DFT results

When cobalt interstitial in amorphous TiO₂ (Fermi level at the middle of the band gap) is calculated with DD-PBE0 on r²SCAN geometries (remark: not checked against measurements; a learned potential made the glass), the charge state with the lowest formation energy is 2 e.
We ran HSE06 on r²SCAN geometries on Zn on Ge's site at the 30° Shockley partial in Ge (space group Fd-3m) (Burgers vector 1/6⟨112⟩, line along ⟨110⟩, glide plane (111), core structure: glide set, with its core atoms paired along the line, one defect per 16.1 Å of line) (remark: not checked against measurements; an electronic state is unsure) and found that its ground-state charge of the core-segregated defect with EF at the middle of the band gap is -2 e, its equilibrium charge state q in the bulk for EF = E_VBM + Eg/2 is -2 e, its ε(0/-1) − E_VBM,bulk at the core is 0.22 eV and its ε(-1/-2) − E_VBM,bulk at the core is 0.28 eV.
When one extra K atom in carbon-doped silicon oxide (SiCOH) with a 1:3 methyl-to-Si ratio (Fermi level at the middle of the band gap) is calculated with HSE06 on r²SCAN geometries (remark: not checked against measurements; the glass is a bond-switching model), the charge state with the lowest formation energy is 1 e.
We ran DD-PBE0 on r²SCAN geometries on an interstitial Na impurity in hydrogenated silicon carbonitride dielectric (amorphous SiCN:H, [H] = 39 at.%) (Fermi level at the middle of the band gap) (remark: not checked against measurements; the glass is a bond-switching model) and found that its charge state with the lowest formation energy is 1 e.